Simulation summary

* tetragonal rutile tin dioxide, Fe_Sn, charge -1, spin 5/2, about D2h symmetry, nucleus: Sn with 6 O at 2.04 to 2.09 Å, 3.16 Å from the atom with the most spin, mean of 2 alike: PBEsol on HSE06 geometries (remark: the isotropic part lacks core polarization) isotropic ¹¹⁹Sn hyperfine coupling a -21.9 MHz, axial ¹¹⁹Sn hyperfine coupling b (A∥ = a + 2b) -0.99 MHz